DFT results

We ran transition-state theory on optB88-vdW//r2SCAN+rVV10 (no better than guessing on published processes) on the initial uptake of tetrakis(dimethylamido)titanium after the inhibitor acetic acid (100 Pa; a layer with a one-molecule gap in each cell wherever it stays) on bare Ru(0001) versus amorphous Si3N4 with surface densities of 4.3 nm⁻² NH2 and 4.3 nm⁻² NH (P_prec = 10 Pa) (remark: r2SCAN+rVV10 missed its lab check on sticking probabilities; first steps on ideal surfaces, not a film's selectivity; one patch of a glass that a learned potential made; the slab has a lower form; this approach missed its lab check on selectivity; uptake on Ru(0001) is rough; uptake on Si3N4 is rough) and found that its log10(R_Ru(0001)/R_Si3N4) for uptake at 150 °C is -10.7, its log10(R_Ru(0001)/R_Si3N4) for uptake at 250 °C is -9.2 and its log10(R_Ru(0001)/R_Si3N4) for uptake at 350 °C is -8.2.